When GeCSi14 [Pm] is calculated with rSCAN (remark: doubtful: it includes the strain energy of another functional's geometry), the energy of formation is 0.10 eV per atom.

When Th3B2C3 [P2/m, monoclinic] is calculated with SevenNet-l3i5 (machine-learned potential), the energy of formation is -0.47 eV per atom.

We ran AM05 on Cs5Sr2Sb3 [I4/mmm] and found that its energy of formation is -0.72 eV per atom.

When Pt3Se4S2 [R3] is calculated with r²SCAN+D3(BJ)-ATM (remark: doubtful: it relaxed to a cell whose proportions differ from the given one's by over 8%), the energy of formation is -0.47 eV per atom.

When anti-CdI2-type CTa2 is calculated with PBEsol, the energy of formation is -0.66 eV per atom. In experiments on CTa2 (P-3m1), the formation enthalpy is -210 kJ/mol (298.15 K).

We ran SevenNet-0+D3(BJ) (machine-learned potential) on a freestanding sheet of BiSbTe3 [R-3m, rhombohedral] (1-layer-thick film) and found that its energy of formation is -0.11 eV per atom.

We ran PBE on ZrTi3O8 [I-42m] (remark: doubtful: it includes the strain energy of another functional's geometry) and found that its energy of formation is -3.03 eV per atom.

When BiSb3Se2Te4 [R3m, rhombohedral] is calculated with PBE+D3(BJ), the energy of formation is -0.19 eV per atom.

When thallium lead iodide [Cmcm, orthorhombic] is calculated with AM05, the energy of formation is -0.70 eV per atom.

We ran PBE on bismuth(III) selenide [Pnma, orthorhombic] and found that its energy of formation is -0.37 eV per atom. As measured, Bi2Se3 (R-3m) has a formation enthalpy of -140.2 kJ/mol, or -0.2906 eV/atom.

We ran PBE on iridium dioxide [Pa-3, cubic] (remark: doubtful: it includes the strain energy of another functional's geometry) and found that its energy of formation is -0.74 eV per atom. In the lab, IrO2 (P42/mnm) shows a formation enthalpy of -0.8343 eV/atom (298 K).

When a sheet of Sn2GeTe5Se is calculated with r²SCAN (remark: doubtful: it includes the strain energy of another functional's geometry), the energy of formation is -0.04 eV per atom.